Calculated properties

| Crystal | Functional | Cell parameter a [Å] | Lattice parameter b [Å] | Lattice constant c [Å] | Angle between the b and c axes [deg] | β [deg] | γ [deg] |
|---|---|---|---|---|---|---|---|
| ulexite (NaCaB5O6(OH)6·5H2O) | vdW-DF-cx | 6.591 | 8.710 | 12.776 | 105.13 | 90.47 | 108.25 |